Computed values

We ran DFT-PBE on InBiFe2O6 in R3 and found that its net magnetic moment μ is 0.00 μB per atom.

When Mn2FeCo in P4/mmm (+1% uniaxial strain along [001]) is calculated with DFT-PBEsol, the net magnetic moment μ is 1.74 μB per atom.

When Mn3Fe3Sn2 in P-6m2 is calculated with DFT-r2SCAN, the net magnetic moment μ is 1.92 μB per atom.

We ran DFT-r2SCAN on rhombohedral BiFeO3 in R3c (at 5 GPa) and found that its net magnetic moment μ is 0.00 μB per atom. In the lab, BiFeO3 (perovskite) shows a saturation moment per atom of 0.01 μB (in a saturating field, 5 K, weak ferromagnetism of canted antiferromagnet, epitaxial film, SQUID magnetometry).

When Fe7Co4Ni3 in P4/mmm (at 16 GPa) is calculated with DFT-PBEsol, the net magnetic moment μ is 1.93 μB per atom.

We ran DFT-HSE06 on NaCrO2 in C2/m (+3% uniaxial strain along [001]) and found that its net magnetic moment μ is 0.00 μB per atom.

We ran PBE+U on Eu5Mn2C6 in R-3m and found that its net magnetic moment μ is 2.32 μB per atom.

When Ca2CoMoO6 in I4/m is calculated with PBE+U, the net magnetic moment μ is 0.00 μB per atom.